r2SCAN run on substitutional W_Ti at the coincidence-site interface of C54-structure TiSi₂(001) with WC-structured TaN(0001) terminated by Ta, one solute in every 1.38 nm², 7:19 surface cells coincident, 4.2° twist, TaN lattice strained by -1.2% and -1.8%, axes ordered from a (shortest) to c (longest) (remark: not checked against measurements; an idealized interface, with no sites tried inside the TaN; the host has moments that may be an artifact; the conductor would break within itself first) finished: fracture-surface segregation energy of a substitutional solute relative to bulk TiSi₂, solute on the TiSi₂ side (negative if bound) = 0.13 eV